Task: estimate the PET-OMat-S (machine-learned potential) result for C40 VSi2 (space group P6422) (-4.5% biaxial strain in the (10-10) plane, other dimensions held).
Answer: energy relative to the unstrained cell 85.23 meV/atom and mean in-plane stress, positive in tension -26.43 GPa

Q: What does WC give for Sr₂PdO₃ (space group Immm) (+2% uniaxial strain parallel to [001])?
A: The energy relative to the unstrained cell is 4.228 meV/atom and the uniaxial stress, positive in tension is 4.487 GPa.